Computed values

Formula & Symmetry & System & Method & Remark & Result & experimental value \\
\hline
orthorhombic Pt-Pd-Hg-In compound PtPdHgIn & Pmmm, #47 & - & r²SCAN+rVV10 & - & DOS within ~0.2 eV of E$_{F}$ 0.417 states/eV per atom; mean Fermi velocity ⟨v$_{F}$⟩ 7.176 10⁵ m/s & - \\
cubic Ti-Fe compound TiFe$_{5}$ & F$\bar{4}$3m, #216 & - & mTASK & doubtful & DOS within ~0.2 eV of E$_{F}$ 0.318 states/eV per atom; spin polarisation in the vicinity of the Fermi level -33.45 %; maximum local spin moment 3.250 Bohr magnetons & - \\
monoclinic Co-Au compound CoAu$_{5}$ & C2/m, #12 & - & PBEsol & - & DOS within ~0.2 eV of E$_{F}$ 0.829 states/eV per atom; spin polarisation in the vicinity of the Fermi level -65.54 %; maximum local spin moment 1.763 Bohr magnetons & - \\
Mn2S3 & R-3c & -1.5% biaxial strain in the (0001) plane & optB86b-vdW & - & DOS within ~0.2 eV of E$_{F}$ 0.537 states/eV per atom; maximum local spin moment 2.049 Bohr magnetons & - \\
orthorhombic zirconium bismuth antimonide ZrBi$_{2}$Sb & Cmc2$_{1}$, #36 & - & LDA & - & DOS within ~0.2 eV of E$_{F}$ 0.479 states/eV per atom & - \\
tetragonal strontium palladium silicide SrPd$_{2}$Si$_{2}$ & P4/nmm, #129 & - & PBEsol & - & DOS within ~0.2 eV of E$_{F}$ 0.456 states/eV per atom & - \\
monoclinic La-Ru-Sn compound La$_{3}$Ru$_{2}$Sn$_{3}$ & C2/m, #12 & - & PBEsol & - & DOS within ~0.2 eV of E$_{F}$ 0.588 states/eV per atom; Hill-averaged shear modulus G$_{H}$ 36.15 GPa; polycrystalline Young's modulus (Hill) 93.30 GPa; Hill-averaged Poisson ratio 0.290; aggregate compressional wave velocity V$_{P}$ 3.890 km s⁻¹; isotropic aggregate V$_{S}$ 2.114 km s⁻¹ & - \\
tetragonal Mn-Pd-Pt-Ni compound MnPd$_{2}$PtNi$_{4}$ & P4/mmm, #123 & - & rMS-RPBEl & - & DOS within ~0.2 eV of E$_{F}$ 1.020 states/eV per atom; spin polarisation in the vicinity of the Fermi level -56.15 %; maximum local spin moment 3.794 Bohr magnetons & - \\
Sr2WO4 & I4/mmm & +2% biaxial strain in the (100) plane & PBEsol & - & DOS within ~0.2 eV of E$_{F}$ 0.318 states/eV per atom; E$_{strained}$ − E$_{unstrained}$ 7.081 meV/atom; avg. in-plane stress (+ = tension) 4.146 GPa & - \\
monoclinic Hf$_{2}$VSe$_{4}$Te$_{2}$ & C2/m, #12 & pressurized to 6 GPa & r²SCAN+D3(BJ) & - & DOS within ~0.2 eV of E$_{F}$ 0.331 states/eV per atom; spin polarisation in the vicinity of the Fermi level 48.76 %; maximum local spin moment 1.645 Bohr magnetons & - \\
tetragonal Nb-Ti-Mo compound Nb$_{2}$TiMo & P4/mmm, #123 & with the lattice vectors of Nb$_{2}$WMo & r2SCAN & - & DOS within ~0.2 eV of E$_{F}$ 1.275 states/eV per atom; mean Fermi velocity ⟨v$_{F}$⟩ 4.077 10⁵ m/s & - \\
tetragonal Ru-Pt-Pd-Ni compound RuPtPdNi$_{5}$ & P4/mmm, #123 & - & PBEsol & - & DOS within ~0.2 eV of E$_{F}$ 1.577 states/eV per atom & - \\
Au6In2Sn & C2/m & - & WC & doubtful: it relaxed to a cell whose proportions differ from the given one's by over 8% & DOS within ~0.2 eV of E$_{F}$ 0.328 states/eV per atom & - \\
D0a MoNi$_{3}$ & - & - & PBEsol & - & DOS within ~0.2 eV of E$_{F}$ 0.779 states/eV per atom & - \\
hexagonal Mn-Os-Ga compound MnOs$_{6}$Ga & P$\bar{6}$m2, #187 & with the lattice vectors of MnNi$_{6}$Ga & WC & - & DOS within ~0.2 eV of E$_{F}$ 0.804 states/eV per atom & - \\
PdS2 & Pnnm & +2.4% biaxial strain in the (100) plane & LDA & - & DOS within ~0.2 eV of E$_{F}$ 0.554 states/eV per atom & - \\
tetragonal Ti$_{2}$IrPtNi$_{2}$Ga$_{2}$ & P$\bar{4}$m2, #115 & - & SOGGA & - & DOS within ~0.2 eV of E$_{F}$ 0.853 states/eV per atom & - \\
trigonal Ag-Au-Co-In compound AgAu$_{2}$CoIn$_{2}$ & P3m1, #156 & - & TM & - & DOS within ~0.2 eV of E$_{F}$ 0.572 states/eV per atom & - \\
corundum-type V2O3 & R-3c & -1% biaxial strain in the (11-20) plane & MS-B86bl & - & DOS within ~0.2 eV of E$_{F}$ 0.371 states/eV per atom; spin polarisation in the vicinity of the Fermi level 100 %; maximum local spin moment 1.915 Bohr magnetons & unstrained V2O3 (R-3c): ordered moment = 1.2 μB (for V) \\
tetragonal V-W-Fe compound V$_{3}$WFe$_{2}$ & P4/mmm, #123 & - & TM & doubtful & DOS within ~0.2 eV of E$_{F}$ 0.947 states/eV per atom; spin polarisation in the vicinity of the Fermi level 34.35 %; maximum local spin moment 1.176 Bohr magnetons & - \\
monoclinic hafnium titanium tin oxide HfTi$_{5}$Sn$_{2}$O & Cm, #8 & with the lattice vectors of Ti$_{5}$CrSn$_{2}$O & PBEsol & - & DOS within ~0.2 eV of E$_{F}$ 0.797 states/eV per atom & - \\
tetragonal Hf-Ir-Al compound HfIr$_{5}$Al$_{4}$ & P4/mmm, #123 & uniaxial [001] strain of +2.25% & BLYP & - & DOS within ~0.2 eV of E$_{F}$ 0.221 states/eV per atom & - \\
cubic Ag-Ru compound AgRu$_{7}$ & Fm$\bar{3}$m, #225 & - & revTPSS & doubtful & DOS within ~0.2 eV of E$_{F}$ 1.245 states/eV per atom & - \\
tetragonal Hf-Ru-Ga compound Hf$_{4}$Ru$_{5}$Ga & P4/mmm, #123 & - & r²SCAN+SOC & - & DOS within ~0.2 eV of E$_{F}$ 0.194 states/eV per atom & - \\